Calculated properties

When RbKMg6Cd2P6 in Fmm2 is calculated with LDA (remark: doubtful: it includes the strain energy of another functional's geometry), the formation energy referenced to the Pmm2 phases of KMg3CdP3 and RbMg3CdP3 is 0.434 meV/atom.